Computed values

Crystal; System; Method; Remark; Binding energy (positive if bound) relative to interstitial F 8.0 Å into the In0.5Ga0.5As (Fermi level at mid-gap of In0.5Ga0.5As) [eV]; Binding energy (positive if bound) relative to interstitial F 8.0 Å into the In0.5Ga0.5As (Fermi level at the CBM of In0.5Ga0.5As) [eV]
As dangling bond (back-bonded to two Ga and one In) with added F near the Al2O3/In0.5Ga0.5As(110) interface; 1.0 Å into the In0.5Ga0.5As from interface 2, the lower (110) face of In0.5Ga0.5As against Al2O3; r²SCAN; "one site in one model; the site was built around H, so may be tight; a lower structure may be missing; the passivant doesn't stay bonded at the defect; the defect moves or rebonds away from this site; not checked against measurements"; 0.13; 0.13